Calculated properties

Q: What does r²SCAN+U give for crednerite MnCuO$_2$?
A: The O vacancy formation energy E$_{vac}$ at the surface is 4.00 eV.

Task: estimate the r2SCAN result for the (-111) surface of Mg15HgCd8Te8Se16 (space group P1).
Answer: surface energy γ 0.37 J m-2

Q: What does the study of doping limits (r²SCAN, against HSE06's band edges) give for Ag2GeSe2S (space group Cmc21)?
A: The p-type dopability limit above the valence band edge is -0.17 eV.

Task: estimate the r2SCAN result for interstitial fluorine (F$_\text{i}$) in beta-Ga$_2$Se$_3$ (remark: may include the filling of a band).
Answer: E$_{bind}$ (single F interstitial) 1.68 eV

Q: What does RPBE give for the monoclinic CuHf$_2$Ge$_2$ (20-1) surface (space group C2/m)?
A: The H adsorption energy (RPBE) is -0.419 eV.

Task: estimate the HSE06 result for orthorhombic Y$_2$Te$_3$ (space group Fddd).
Answer: calculated min. direct gap 1.17 eV and bandgap calculated with spin–orbit coupling (SOC) 0.85 eV

Q: What does r²SCAN+rVV10 give for orthorhombic RhMgSi (space group Pnma)?
A: The enthalpy of formation is -0.73 eV atom⁻¹.

Task: estimate the r2SCAN result for the monoclinic C$_6$Te$_2$F$_{12}$ (010) surface (space group P2$_1$/c).
Answer: surface energy γ 0.03 J m-2

Task: estimate the r2SCAN result for cubic HfSr$_6$O$_8$ (space group Fm-3m).
Answer: ρ 5.31 g/cm³, energy above the convex hull of competing phases 24 meV atom⁻¹ and atomisation energy per atom 5.83 eV atom⁻¹

Task: estimate the r2SCAN result for monoclinic YKRb$_2$F$_6$.
Answer: shear modulus 13 GPa and modulus of elasticity in tension 35 GPa

Q: What does r2SCAN give for orthorhombic ZnPdSr$_2$ (space group Amm2)?
A: The K$_0$ is 31 GPa.

Task: estimate the r2SCAN result for a neutral nitrogen-site vacancy (V$_\text{N}$) in orthorhombic MnNd$_2$N$_3$ (space group Immm) (nitrogen chemical potential at its upper limit).
Answer: E$_{form}$ 0.47 eV

Q: What does the study of adsorption in HSE06+D4 (starting from r²SCAN's structures) give for the monoclinic Mo$_2$WTi$_3$B$_4$ (012) surface (space group Pm)?
A: The HSE06-D4 adsorption energy of CO is -2.786 eV.

Q: What does r2SCAN give for triclinic WTa$_8$Zn$_7$O$_{28}$ (space group P1)?
A: The calculated band gap is 0.97 eV.

Q: What does r²SCANh give for a neutral oxygen-site vacancy (V$_\text{O}$) in monoclinic SnGeO$_4$ (space group P2$_1$/c)?
A: The net magnetic moment of the vacancy supercell relative to the pristine supercell is 0.00 μB.

Task: estimate the PBEsol result for the B27 TiSi (110) surface.
Answer: work function 4.10 eV